Nd4Cu5O11 (C2/m) / r2SCAN+U / K<sub>0</sub> 132 GPa
Pt<sub>3</sub>Mn<sub>2</sub>S<sub>6</sub> (R-3m, rhombohedral) / r²SCAN / heat of formation -0.62 eV per atom
BaCu2S2 (I41/amd) / G0W0 for the filled bands (from r2SCAN, with r2SCAN's spin-orbit coupling) / bandgap calculated with G0W0 2.56 eV / G0W0 upper valence band width 4.97 eV / computed G₀W₀ quasiparticle gap less the width of the topmost group of valence bands -2.41 eV; vs measured: BaCu2S2 (phase not stated): band gap 2.3 eV
IrCa<sub>3</sub>O<sub>5</sub> (Pmma, orthorhombic) / r2SCAN+rVV10 / net magnetization 0.00 μB per atom
Au<sub>3</sub>Zr<sub>2</sub> (Cmcm, orthorhombic), spin-paired calculation / r²SCAN / mass per unit volume 13.33 g/cm3 / cohesion energy 4.91 eV per atom / density of states at the Fermi level 0.748 per eV per atom
AlSi (Pmma) / r²SCAN / cell volume per atom 18.1 Å^3/atom
ZnCdB<sub>2</sub>As<sub>4</sub> (112) surface (I-42m, tetragonal) / r2SCAN+rVV10 / surface energy σ 0.77 J/m^2
IrOsTi<sub>3</sub> (Cmcm, orthorhombic) / r²SCAN / cell volume per atom 15.0 Å^3/atom
LaCCl (C2/m, monoclinic) / r2SCAN+rVV10 / cell volume per atom 23.1 Å^3/atom
Tc<sub>2</sub>Nb<sub>4</sub>O<sub>15</sub> (C2/c, monoclinic), spin-paired calculation / r²SCAN / computed electronic band gap 0.00 eV
Bi<sub>2</sub>TlK<sub>2</sub>F<sub>10</sub> (P4/m, tetragonal), start: HSE06 / GW (G0W0@HSE06) / computed electronic band gap 5.41 eV
ZrTiN2 (P4/mmm) / r²SCAN / heat of formation -1.86 eV per atom
Mn<sub>2</sub>CdS<sub>3</sub> (Cc, monoclinic) / r²SCAN / K<sub>0</sub> 60 GPa
W<sub>4</sub>TiSiB<sub>2</sub> (I4/mcm, tetragonal) / the RPA on formation and cohesion (on r2SCAN's orbitals) (remark: from hcp Ti) / random-phase-approximation (RPA) formation energy -0.45 eV per atom
HfMo2O5 (C2/c) / r²SCAN (remark: the magnetic order is undecided) / largest atom-resolved magnetic moment 0.74 μB
Zn<sub>4</sub>As<sub>2</sub>Se (P-4m2, tetragonal) / r2SCAN+rVV10 / computed smallest direct band-gap energy E<sub>g</sub>,dir 0.54 eV